DFT results

We ran r²SCAN+rVV10 on Cu3TaTe3Se (R3m) (at 300 K) and found that its frequency at 50% cumulative lattice thermal conductivity for 100 nm grains is 41 cm⁻¹ and its frequency at 90% cumulative lattice thermal conductivity for 100 nm grains is 86 cm⁻¹. We ran r²SCAN+rVV10 on CsFe2S3 (Cmcm, no. 63) (absolute temperature 300 K) and found that its frequency at 50% cumulative lattice thermal conductivity for 100 nm grains is 72 cm⁻¹ and its frequency at 90% cumulative lattice thermal conductivity for 100 nm grains is 179 cm⁻¹. We ran r²SCAN+rVV10 on Ag3TaTe4 (P-43m) (at 600 K) and found that its frequency at 50% cumulative lattice thermal conductivity for 100 nm grains is 21 cm⁻¹ and its frequency at 90% cumulative lattice thermal conductivity for 100 nm grains is 44 cm⁻¹. We ran DFT-r2SCAN on BaBe2(BO3)2 (Fddd) (at 300 K) and found that its frequency at 50% cumulative lattice thermal conductivity for 100 nm grains is 105 cm⁻¹ and its frequency at 90% cumulative lattice thermal conductivity for 100 nm grains is 528 cm⁻¹. We ran r²SCAN+U on Mg14CoVO16 (P4/mmm, no. 123) (absolute temperature 300 K) and found that its frequency at 50% cumulative lattice thermal conductivity for 100 nm grains is 176 cm⁻¹ and its frequency at 90% cumulative lattice thermal conductivity for 100 nm grains is 384 cm⁻¹. We ran DFT-r2SCAN on ordered Ba0.5Sr0.5O (R-3m, no. 166) (absolute temperature 300 K) and found that its frequency at 50% cumulative lattice thermal conductivity for 100 nm grains is 84 cm⁻¹ and its frequency at 90% cumulative lattice thermal conductivity for 100 nm grains is 302 cm⁻¹. We ran r²SCAN+rVV10 on Ba6TeS4 (Cmcm, no. 63) (absolute temperature 300 K) and found that its frequency at 50% cumulative lattice thermal conductivity for 100 nm grains is 49 cm⁻¹ and its frequency at 90% cumulative lattice thermal conductivity for 100 nm grains is 78 cm⁻¹. When HfSnO4 (I-4m2, no. 119) (absolute temperature 600 K) is calculated with DFT-r2SCAN, the frequency at 50% cumulative lattice thermal conductivity for 100 nm grains is 94 cm⁻¹ and the frequency at 90% cumulative lattice thermal conductivity for 100 nm grains is 292 cm⁻¹. We ran r²SCAN+U on CrVO3 (R3c, no. 161) (absolute temperature 600 K) and found that its frequency at 50% cumulative lattice thermal conductivity for 100 nm grains is 149 cm⁻¹ and its frequency at 90% cumulative lattice thermal conductivity for 100 nm grains is 301 cm⁻¹. When InRhF6 (R-3, no. 148) (absolute temperature 300 K) is calculated with DFT-r2SCAN, the frequency at 50% cumulative lattice thermal conductivity for 100 nm grains is 67 cm⁻¹ and the frequency at 90% cumulative lattice thermal conductivity for 100 nm grains is 151 cm⁻¹. We ran DFT-r2SCAN on BaCrTeO6 (C2, no. 5) (absolute temperature 300 K) and found that its frequency at 50% cumulative lattice thermal conductivity for 100 nm grains is 65 cm⁻¹ and its frequency at 90% cumulative lattice thermal conductivity for 100 nm grains is 233 cm⁻¹. When ZnSnAsP (R3m, no. 160) (absolute temperature 600 K) is calculated with DFT-r2SCAN, the frequency at 50% cumulative lattice thermal conductivity for 100 nm grains is 60 cm⁻¹ and the frequency at 90% cumulative lattice thermal conductivity for 100 nm grains is 99 cm⁻¹. We ran DFT-r2SCAN on Gd3MnGaS7 (P6_3, no. 173) (absolute temperature 300 K) and found that its frequency at 50% cumulative lattice thermal conductivity for 100 nm grains is 39 cm⁻¹ and its frequency at 90% cumulative lattice thermal conductivity for 100 nm grains is 100 cm⁻¹. When Sr2YCu2GaO7 (Ima2, no. 46) (absolute temperature 600 K) is calculated with DFT-r2SCAN, the frequency at 50% cumulative lattice thermal conductivity for 100 nm grains is 79 cm⁻¹ and the frequency at 90% cumulative lattice thermal conductivity for 100 nm grains is 501 cm⁻¹. When CsAu3S2 (P-3m1) (at 300 K) is calculated with r²SCAN+rVV10, the frequency at 50% cumulative lattice thermal conductivity for 100 nm grains is 24 cm⁻¹ and the frequency at 90% cumulative lattice thermal conductivity for 100 nm grains is 70 cm⁻¹. When Pd3V2S8 (P-3m1) (at 600 K) is calculated with r²SCAN+rVV10, the frequency at 50% cumulative lattice thermal conductivity for 100 nm grains is 35 cm⁻¹ and the frequency at 90% cumulative lattice thermal conductivity for 100 nm grains is 121 cm⁻¹.